Calculations on the tetragonal P42/nmc phase of HfO2 with 3.12% of the O sublattice left vacant without charge compensation (coherent with the polar phase's (111) plane at +2% biaxial strain, in its own energetically preferred orientation, Hf32O62 simulation cell) with LDA (remark: not checked against measurements; the tetragonal cell is distorted, and is tetragonal only on average) yield an ε_∞ (mean) of 5.60.